Computed values

polar o-Hf0.5Zr0.5O2 with 6.25% of the cations replaced by Ce ((111) film at +2% biaxial strain, one quasi-random Hf15Zr15Ce2O64 cell, single domain, axis 1 the long one and 3 along the polarization as counted from fluorite) was studied in LDA (remark: not checked against measurements), where its piezoelectric constant e33 equals -1.49 C/m², its piezoelectric constant e31 equals -1.70 C/m², its piezoelectric constant e32 equals -1.61 C/m², its piezoelectric constant e15 equals -0.22 C/m² and its piezoelectric constant e24 equals 0.78 C/m². C on O's site in monoclinic HfO2 (space group P21/c) (charge +3, spin 1/2, on the O site with 3 Hf at a mean 2.08 Å, about C1 symmetry, nucleus: O with 4 Hf at 2.12 to 2.28 Å, 2.52 Å from the atom with the most spin) was studied in HSE06, where its principal ¹⁷O hyperfine value (smallest in size) equals -9.65 MHz, its principal ¹⁷O hyperfine value (middle in size) equals -9.81 MHz, its principal ¹⁷O hyperfine value (largest in size) equals -19.8 MHz and its core-polarization part of the isotropic ¹⁷O hyperfine coupling equals 2.18 MHz. Within PBEsol, wz-AlN with a cation-site B concentration of 8.33% ((0001) film at -1% biaxial strain, one quasi-random Al44B4N48 cell, single domain) (remark: not checked against measurements) is found to have an elastic constant C11 of 414 GPa, an elastic constant C12 of 155 GPa, an elastic constant C13 of 113 GPa, an elastic constant C33 of 395 GPa and an elastic constant C44 of 113 GPa. H in an interstitial position in sinoite (disilicon dinitride oxide) (with the pure elements as reservoirs) was studied in rev-vdW-DF2 with HSE06 band edges (remark: a lower state may be missing; not checked against measurements), where its formation energy with Fermi level in mid gap equals 1.40 eV and its most stable charge with Fermi level in mid gap equals 1 e.